r²SCAN run on Mg2C in Fm-3m finished: energy of formation = 0.1 eV/atom
r2SCAN+D3(BJ) run on Cu-In-Sn compound Cu₆InSn in P4/nmm, 2 + 2 superlattice (remark: doubtful: it includes the strain energy of another functional's geometry) finished: energy of formation = 0.0 eV/atom
SCAN run on palladium silicide in Fm3̄m (remark: doubtful: it includes the strain energy of another functional's geometry) finished: energy of formation = -0.7 eV/atom; vs experiment: Pd2Si (P-62m): formation enthalpy -240 kJ/mol (298 K)
PET-MAD-S 1.6 (machine-learned potential) run on BaSrMgZnN in Pmm2, 2 + 2 superlattice finished: energy of formation = -0.4 eV/atom
RPA@r2SCAN run on CVMo in P3m1, 3 + 3 superlattice finished: energy of formation = -0.3 eV/atom
HSE run on CdPbAsP in I212121, 1 + 1 superlattice (remark: doubtful: it includes the strain energy of another functional's geometry) finished: energy of formation = 0.0 eV/atom
r²SCAN run on silver copper iodide (AgCu₂I₄) in P4̄2m finished: energy of formation = -0.4 eV/atom
DFT-LDA run on Hf4S2Se5Te in P3m1 (remark: doubtful: it includes the strain energy of another functional's geometry) finished: energy of formation = -1.4 eV/atom